Calculated properties

r2SCAN meta-GGA run on Sn at the Σ5 (210)[001] symmetric tilt grain boundary in bcc Mo, substituting for Mo, 1.13 solute atoms per nm² finished: shortest Sn-Mo distance = 2.88 Å, Bader charge of the Sn solute = -0.25 e, expansion normal to the boundary, relative to the clean one = 0.04 Å